Simulation summary

With HISS, we obtain for tetragonal RuLaCa2Sr (P4/mmm) a calculated bandgap of 0.0 eV.